P at the Σ3 (111)[1-10] symmetric tilt grain boundary (coherent twin) in fcc Cu (1.51 solute atoms per nm²) was studied in DFT-PBEsol (remark: the same calculation in r2SCAN missed its lab check; the solute's site lies off the boundary plane), where its segregation energy from its most stable site in bulk Cu (negative if bound) (most stable site) equals -0.03 eV.